- Ba3Ac (P63/mmc, No. 194), neutral vacant Ac site, supercell of 24 atoms, under barium-rich conditions: DFT (r2SCAN) ΔE_f 0.90 eV
- ordered Sc0.5Al0.5N (C2/m, No. 12), neutral vacant N site, +1% biaxial strain in the (11-20) plane (cubic {110}), 36-atom supercell, referenced to the pure elements: PET-OMat-S (machine-learned potential) ΔE_f 3.96 eV
- ordered Cd0.5Zn0.5O (Pmm2, No. 25), neutral vacant Zn site, biaxially strained by +1% in the (100) plane (ordered-cell indices), supercell of 32 atoms, chemical potentials of the pure elements: DFT-PBEsol (remark: doubtful: it includes the strain energy of another functional's geometry) ΔE_f 5.37 eV
- ordered W0.8Mo0.2N (P-6m2, No. 187), neutral vacant W site (site 1 of 2), relative to the pure elements, supercell of 40 atoms: DFT (r2SCAN) (remark: doubtful: it includes the strain energy of another functional's geometry) ΔE_f -2.73 eV
- TaSiC2 (P3m1), neutral Si vacancy, 36-atom cell, from the pure elements: vdW-DF-cx (remark: doubtful: it includes the strain energy of another functional's geometry) ΔE_f 3.56 eV
- Al3GaN4 (Pm-3m), neutral Ga vacancy, 32-atom cell, from the pure elements: SevenNet-l3i5 (machine-learned potential) ΔE_f 4.16 eV
- ordered Mg0.5Zn0.5O (Amm2, No. 38), neutral O self-interstitial, -0.5% biaxial (10-10) strain, 32-atom supercell, elemental reference states: DFT-PBE (remark: doubtful: it includes the strain energy of another functional's geometry) ΔE_f 2.34 eV
- Ga2NP (P3m1, No. 156), neutral Cu interstitial defect, relative to the pure elements, supercell of 36 atoms: DFT-PBEsol ΔE_f 1.53 eV
- MgPb3I8 (P2/m), neutral H interstitial, 24-atom cell, from the pure elements: PBE+rVV10L (remark: doubtful: it includes the strain energy of another functional's geometry) ΔE_f 2.07 eV
- ordered Ga0.5Al0.5P (P-4m2, No. 115), neutral vacant Ga site, relative to the pure elements, supercell of 32 atoms: DFT (LDA) (remark: doubtful: it includes the strain energy of another functional's geometry) ΔE_f 4.75 eV
- HfZrGe2O8 (C2, No. 5), neutral vacant O site (site 2 of 2), relative to the pure elements, supercell of 24 atoms: SevenNet-0 (machine-learned potential) ΔE_f 3.96 eV
- tetragonal PbTiO3, neutral vacant O site (next to 1 Ti), relative to the pure elements, supercell of 30 atoms: DFT-PBEsol ΔE_f 4.97 eV
- Sb4Se3Te3 (P1), neutral Sb vacancy (site 2 of 4), 30-atom cell, from the pure elements: PET-OMat-S (machine-learned potential) (remark: doubtful: it includes the strain energy of another functional's geometry) ΔE_f 1.34 eV
- MoSTe (P-3m1, No. 164), neutral Te on the Mo site, biaxially strained by +3% in the (0001) plane (ordered-cell indices), supercell of 24 atoms, chemical potentials of the pure elements: DFT-PBE (remark: doubtful: it includes the strain energy of another functional's geometry) ΔE_f 4.15 eV
- ordered RuGe0.25Si0.75 (R3, No. 146), neutral Ge on the Ru site (next to 1 Ge, 6 Ru and 6 Si), relative to the pure elements, supercell of 32 atoms: DFT-PBEsol ΔE_f 2.37 eV
- β1-Cu3Al (Fm-3m, No. 225), neutral vacant Cu site (next to 4 Al and 4 Cu), supercell of 32 atoms, under aluminum-rich conditions: SevenNet-l3i5 (machine-learned potential) ΔE_f 0.34 eV